First-principles data

We ran DFT (r2SCAN) on a (0 0 1)-oriented surface of Ho₂Zn(SO₄)₂(TeO₃)₂ in P1̄, No. 2 (Ho-terminated, with O beneath, from the bulk band edges) (remark: 4f levels left out) and found that its conduction band minimum below the vacuum level is 3.06 eV.
When a (1 1 0)-oriented surface of NiMnO₂F₂ in P2/c, No. 13 (F-terminated, with O beneath, from the bulk band edges) is calculated with hybrid DFT (HSE06), the conduction band minimum below the vacuum level is 4.97 eV.
We ran hybrid DFT (HSE06) on a (2 1 0)-oriented surface of inverse perovskite Ca₃SnO (CaSn-terminated, with Ca₂O beneath, from the bulk band edges) and found that its conduction band minimum below the vacuum level is 2.84 eV.
We ran hybrid DFT (HSE06) on a (1 1 0)-oriented surface of β-LiGaO₂ (LiO-terminated, with Li beneath, from the bulk band edges) and found that its conduction band minimum below the vacuum level is 2.92 eV.
We ran r²SCAN+rVV10 on the (100) surface of C10H8CoN8O2 in P-1 (ending in O2H2 over H, from the bulk band edges) and found that its conduction band minimum below the vacuum level is 3.31 eV.
When the (100) surface of Fe2Mo3O12 in Pbcn (ending in O over O and MoO, from the bulk band edges) is calculated with hybrid DFT (HSE06), the conduction band minimum below the vacuum level is 5.48 eV.
We ran DFT (r2SCAN) on the (001) surface of Na3MgHP2O8 in P-1 (ending in half a plane of NaH over O, from the bulk band edges) and found that its conduction band minimum below the vacuum level is 0.26 eV.
When a (0001)-oriented surface of manganese titanium sulfide (Mn₂TiS₆) in P3̄m1, No. 164 (S-terminated, with Mn, S and S beneath, from the bulk band edges) is calculated with hybrid DFT (HSE06), the conduction band minimum below the vacuum level is 5.56 eV.
We ran hybrid DFT (HSE06) on a (1 0 1)-oriented surface of ZrCuSiAs-type LaMnAsO (La-terminated, with MnO beneath, from the bulk band edges) and found that its conduction band minimum below the vacuum level is 1.29 eV.
We ran hybrid DFT (HSE06) on the (210) surface of rock-salt CaS in Fm-3m (ending in half a plane of CaS over CaS, from the bulk band edges) and found that its conduction band minimum below the vacuum level is 2.06 eV.
We ran DFT (r2SCAN) on the (001) surface of X2-Y2SiO5 in C2/c (ending in Y over O and O, from the bulk band edges) and found that its conduction band minimum below the vacuum level is 0.40 eV.
When a (1 0 2̄)-oriented surface of Tutton's salt Cs₂Fe(SO₄)₂·6H₂O (terminated by H (out of OH), with O, 2 H, H, O (out of OH) and OH beneath, from the bulk band edges) is calculated with hybrid DFT (HSE06), the conduction band minimum below the vacuum level is 0.65 eV.
When the (100) surface of Sr3BCNCl2 in Pnma (ending in Cl over Cl, from the bulk band edges) is calculated with DFT (r2SCAN), the conduction band minimum below the vacuum level is 2.37 eV.
When the (11-20) surface of NaTb(SO4)2·H2O in P3121 (ending in 2 H over O (out of 3 O) and 2 O, from the bulk band edges) is calculated with hybrid DFT (HSE06) (remark: 4f levels left out), the conduction band minimum below the vacuum level is 0.53 eV.
We ran DFT (r2SCAN) on a (101̄1)-oriented surface of SrIrTeO₆ in P312, No. 149 (O-terminated, with O and Te beneath, from the bulk band edges) and found that its conduction band minimum below the vacuum level is 5.01 eV.
We ran hybrid DFT (HSE06) on a (1 1 0)-oriented surface of MnSiO₃ in Pbcn, No. 60 (O-terminated, with Mn beneath, from the bulk band edges) and found that its conduction band minimum below the vacuum level is 2.73 eV.